crystal, symmetry, system, theory, remark, result
As2GaIn, #121, "neutral missing Ga atom (VGa) (site 2 of 2), 32-atom cell", DFT (r2SCAN), -, mean outward relaxation of the nearest neighbours around the defect -0.144 Å; largest displacement of a host atom 0.172 Å
AuCuSi2Sr, #119, -, WC, -, theoretical bandgap 0.00 eV
Co3FePd2, #164, "(10-10) surface plane, 9.0 Å film", DFT (r2SCAN), -, average nearest-neighbor distance ⟨d_NN⟩ 2.432 Å; film thickness (nucleus to nucleus) 8.677 Å; shortest interatomic contact 2.336 Å
GeRh2SiSr, #129, -, r2SCAN-L, doubtful: it includes the strain energy of another functional's geometry, enthalpy of formation -0.75 eV/atom